Computed values

| compound | space group | case | functional | remark | mean lateral strain ε_lat [%] |
|---|---|---|---|---|---|
| magnesium boron nitride (Mg3BN3) | P4/mmm | ε_[001] = +0.5%, uniaxial | HSE06 | - | -0.083 |
| D019 Fe3Ge | P6_3/mmc | ε_[0001] = +1.2%, uniaxial | PBEsol | - | -0.280 |
| Ti2AlC MAX phase | P63/mmc | -1% uniaxial strain along [1-100] | r2SCAN | - | 0.170 |
| HfNi2Si2 | I4/mmm | +1% uniaxial strain along [110] | r2SCAN | - | -0.297 |
| Sr3V2O8 | R-3m | -1.5% uniaxial strain along [1-100] | r2SCAN | - | 0.411 |
| Pt3NbS3Se5 | P3m1 | ε_[0001] = +0.75%, uniaxial | r²SCAN+D3(BJ) | - | -0.076 |
| In5N2As2Sb | R3m | ε_[0001] = +1%, uniaxial | r2SCAN | - | -0.257 |
| Ga8RuU2 | P4/mmm | ε_[001] = +1.6%, uniaxial | PBEsol | not the ground state | -0.521 |
| Sc2LuLaSe6 | P3m1 | ε_[1-100] = -3%, uniaxial | PBEsol | - | 1.920 |
| niobium ditelluride (NbTe2) | P-6m2 | ε_[1-100] = -2%, uniaxial | r²SCAN+D3(BJ) | - | 0.486 |
| SnPtS3Te | P3m1 | +0.8% uniaxial strain along [11-20] | r²SCAN+rVV10 | - | -0.288 |
| Al5CuPtAg | P4mm | ε_[001] = +1.5%, uniaxial | r2SCAN | - | -0.476 |
| ordered Cd0.25Hg0.75S | R3m | ε_[11-20] = -2.4%, uniaxial | r2SCAN | - | 0.881 |
| SiO2 | P6222 | +1.2% uniaxial strain along [0001] | HSE06 | - | -0.490 |
| CoHf4P | P4/mcc | ε_[001] = -1.5%, uniaxial | r2SCAN | - | 0.351 |
| Ga3In3PAs5 | R3 | ε_[0001] = -0.5%, uniaxial | r2SCAN | - | 0.115 |
| layered lithium chromium oxide | - | ε_[0001] = +1.6%, uniaxial | PBEsol | not the ground state | -0.208 |
| lanthanum trifluoride (LaF3) | P6_3/mmc | ε_[0001] = +1%, uniaxial | PBEsol | - | -0.202 |
| rhombohedral graphite (C) | R-3m | +2% uniaxial strain along [0001] | r²SCAN+rVV10 | - | 0.007 |
| In2PdBr4Cl2 | I4/mmm | ε_[001] = -0.5%, uniaxial | r2SCAN | - | 0.167 |
| Ni2Au7 | P-31m | ε_[1-100] = -0.5%, uniaxial | r2SCAN | - | 0.212 |
| tetragonal barium tungstate | - | ε_[001] = -3.6%, uniaxial | HSE06 | - | 1.066 |
| VPt3Se6Te2 | P3m1 | -2% uniaxial strain along [11-20] | r²SCAN+D3(BJ) | - | 0.975 |
| HfGa2MgO6 | R3 | ε_[0001] = -1.5%, uniaxial | HSE06 | - | 0.329 |